## O monovacancy next to 2 La substituted for 2 Hf near the interface of amorphous In3GaZn2O8 capped with amorphous HfO2, 0.1 Å into the amorphous HfO2 from interface 1
DFT-r2SCAN results
remark: one site in one model; shallow levels aren't counted
q(EF = E_VBM), a-In3GaZn2O8: 2 e
charge state of lowest formation energy at the conduction band minimum of amorphous In3GaZn2O8: 0.00 e